DFT results

Calculations on an interstitial Si atom in rhombohedral antimony tritelluride (R-3m) (best-case growth conditions for incorporation, μ_Si = -0.02 eV with the elemental standard state as zero) with r2SCAN+rVV10 with HSE06 band edges + a hydrogenic model with r2SCAN's band mass (remark: an unsure finite-size correction; a lower state may be missing; not checked against measurements) yield a ΔEf(q = +1) with the Fermi energy at the VBM of 1.64 eV and a ΔEf(q = 0) with the Fermi energy at the VBM of 2.07 eV.
Calculations on a substitutional Ir impurity at the Si site in 4H-carborundum (P6_3mc) (2b site, 4-fold coordinated by C, average neighbour distance 1.89 Å, at the chemical potentials giving the lowest formation energy, μ_Ir = -0.87 eV and μ_Si = -0.59 eV referenced to the elements) with r2SCAN with HSE06 band edges (remark: not checked against measurements) yield a ΔEf(q = +1) with the Fermi energy at the VBM of 3.17 eV, a ΔEf(q = 0) with the Fermi energy at the VBM of 5.08 eV, a ΔEf(q = -1) with the Fermi energy at the VBM of 7.53 eV, a ΔEf(q = -2) with the Fermi energy at the VBM of 10.44 eV and a defect formation energy with EF halfway between the VBM and CBM of 4.73 eV.